First-principles data

Within rev-vdW-DF2, VHfSe4 in C2/m, #12 is found to have a formation energy per atom of -0.97 eV/atom.